r²SCAN+rVV10 run on RbAgOsBr6 [No. 5] finished: size of the spin moment per osmium atom with spin-orbit interaction included = 1.09 μ_B
r²SCAN+rVV10 run on AgUBr5 [C2/c] finished: size of the spin moment per uranium atom with spin-orbit interaction included = 1.83 μ_B, total spin moment M_spin with spin–orbit coupling (SOC) = 1.89 μB per formula unit
DFT (r2SCAN) run on TiAu2Zn [No. 123] finished: size of the spin moment per titanium atom with spin-orbit interaction included = 0.81 μ_B, total spin moment M_spin with spin–orbit coupling (SOC) = 1.05 μB per formula unit
DFT (r2SCAN) run on VIrSi [No. 187] finished: size of the spin moment per vanadium atom with spin-orbit interaction included = 1.35 μ_B
r²SCAN+rVV10 run on SrPuI6 [No. 15] finished: size of the spin moment per plutonium atom with spin-orbit interaction included = 4.11 μ_B
r²SCAN+rVV10 run on Rb3La3NpS8 [No. 166] finished: size of the spin moment per neptunium atom with spin-orbit interaction included = 2.79 μ_B
r²SCAN+rVV10 run on RbIn2PuBr6 [No. 1] finished: size of the spin moment per plutonium atom with spin-orbit interaction included = 4.63 μ_B
r²SCAN+U run on CeYAc2O6 [P21/c] finished: size of the spin moment per cerium atom with spin-orbit interaction included = 0.92 μ_B, total spin moment M_spin with spin–orbit coupling (SOC) = 0.99 μB per formula unit
r²SCAN+rVV10 run on K3AgU2S6 [No. 12] finished: size of the spin moment per uranium atom with spin-orbit interaction included = 1.79 μ_B, total spin moment M_spin with spin–orbit coupling (SOC) = 3.76 μB per formula unit
DFT (r2SCAN) run on Rb3PbNp2O9 [P-3m1] finished: size of the spin moment per neptunium atom with spin-orbit interaction included = 1.10 μ_B
r²SCAN+U run on Fr3UBr6 [No. 14] finished: size of the spin moment per uranium atom with spin-orbit interaction included = 2.68 μ_B, total spin moment M_spin with spin–orbit coupling (SOC) = 2.90 μB per formula unit
DFT (r2SCAN) run on Eu2RhIrSn4 [Amm2] finished: size of the spin moment per europium atom with spin-orbit interaction included = 6.74 μ_B, total spin moment M_spin with spin–orbit coupling (SOC) = 13.73 μB per formula unit
r²SCAN+rVV10 run on PdV4Te8 [No. 166] finished: size of the spin moment per palladium atom with spin-orbit interaction included = 0.37 μ_B, size of the spin moment per tellurium atom with spin-orbit interaction included = 0.09 μ_B, total spin moment M_spin with spin–orbit coupling (SOC) = 1.49 μB per formula unit
DFT (r2SCAN) run on SrAuTeO6 [C2] finished: size of the spin moment per gold atom with spin-orbit interaction included = 0.32 μ_B
r²SCAN+U run on KSr2NpO5 [Immm] finished: size of the spin moment per neptunium atom with spin-orbit interaction included = 1.71 μ_B
DFT (r2SCAN) run on CePt2GeSi [P4/nmm] finished: size of the spin moment per cerium atom with spin-orbit interaction included = 0.88 μ_B
r²SCAN+rVV10 run on Mn2PtS6 [C2/m] finished: size of the spin moment per manganese atom with spin-orbit interaction included = 3.02 μ_B
r²SCAN+U+rVV10 run on Tl2SrFeCl6 [No. 14] finished: size of the spin moment per iron atom with spin-orbit interaction included = 3.62 μ_B
DFT (r2SCAN) run on Li2OsO4 [No. 2] finished: size of the spin moment per osmium atom with spin-orbit interaction included = 0.65 μ_B
DFT (r2SCAN) run on FeRu2Ir6 [C2/m] finished: size of the spin moment per iron atom with spin-orbit interaction included = 3.07 μ_B
r²SCAN+rVV10 run on Rb3SnCl6 [No. 14] finished: size of the spin moment per tin atom with spin-orbit interaction included = 0.26 μ_B
r²SCAN+U run on MgMnTeO6 [No. 149] finished: size of the spin moment per manganese atom with spin-orbit interaction included = 2.59 μ_B
r²SCAN+rVV10 run on NpI4 [No. 15] finished: size of the spin moment per neptunium atom with spin-orbit interaction included = 2.96 μ_B
r²SCAN+U run on cubic double perovskite Sr2MnWO6 finished: size of the spin moment per manganese atom with spin-orbit interaction included = 4.15 μ_B
DFT (r2SCAN) run on Tl2CaIrO6 [P21/c] finished: size of the spin moment per iridium atom with spin-orbit interaction included = 0.48 μ_B, total spin moment M_spin with spin–orbit coupling (SOC) = 1.02 μB per formula unit
DFT (r2SCAN) run on Mn2Pt5Ge [Pbam] finished: size of the spin moment per manganese atom with spin-orbit interaction included = 4.13 μ_B
r²SCAN+U run on RbHgCrF6 [P312] finished: size of the spin moment per chromium atom with spin-orbit interaction included = 2.41 μ_B
r²SCAN+U run on Rb2UCl6 [No. 12] finished: size of the spin moment per uranium atom with spin-orbit interaction included = 1.77 μ_B, total spin moment M_spin with spin–orbit coupling (SOC) = 1.90 μB per formula unit
DFT (r2SCAN) run on Ti2CrPtN [No. 123] finished: size of the spin moment per chromium atom with spin-orbit interaction included = 2.30 μ_B
r²SCAN+rVV10 run on Pu2OBr3 [No. 12] finished: size of the spin moment per plutonium atom with spin-orbit interaction included = 4.39 μ_B
r²SCAN+rVV10 run on Cs2PaI5F [No. 107] finished: size of the spin moment per protactinium atom with spin-orbit interaction included = 0.71 μ_B
DFT (r2SCAN) run on HfZr3Zn8 [No. 156] finished: size of the spin moment per hafnium atom with spin-orbit interaction included = 0.61 μ_B, size of the spin moment per zirconium atom with spin-orbit interaction included = 0.74 μ_B, total spin moment M_spin with spin–orbit coupling (SOC) = 4.61 μB per formula unit